Calculated properties

At the r2SCAN with semicore states level, a Zn atom (bonded to 5 O at 1.89 to 2.48 Å) in amorphous oxide with a metal composition of In:Ga:Zn = 3:2:1 (defect-free, melt-quenched sample 8) (remark: such values missed their lab check; a learned potential made the glass) shows a quadrupole coupling C_Q of ⁶⁷Zn of -33.9 MHz.
According to LAK on r2SCAN geometries, an O atom (bonded to 1 In and 2 Ga; 3.50 Å from the defect) at interstitial H (charge -1; as a hydroxyl; nearest metals Ga at 2.4 Å, Ga at 2.5 Å, In at 2.5 Å, Ga at 3.3 Å and Ga at 3.5 Å) in amorphous oxide with a metal composition of In:Ga:Zn = 1:4:1 (remark: such values missed their lab check; a learned potential made the glass; the structure isn't a minimum in HSE06; metals trap two of the electrons, and in HSE06 such forms are almost never as stable as charge +1; includes a lasting rearrangement of the glass) has a quadrupole coupling C_Q of ¹⁷O of 5.02 MHz.